With r²SCAN, we obtain for a Zn atom (bonded to 6 O; 3.34 Å from the defect) at an O vacancy (charge +2; the missing O was bonded to 2 In and 2 Ga; nearest metals Ga at 2.2 Å, In at 2.3 Å, Ga at 2.3 Å, In at 2.7 Å and Zn at 3.0 Å) in amorphous InGaZnO<sub>4</sub> (remark: not checked against measurements; a learned potential made the glass; includes a lasting rearrangement of the glass; without the cell's charged background, about 0.2 eV higher per unit of positive charge; with the core hole its sign may differ) a Zn 1s binding energy shift in the initial-state approximation, relative to the Zn mean in the pristine film of -0.77 eV and a Zn 1s binding energy shift in the initial-state approximation, relative to the same atom without the defect of -0.29 eV.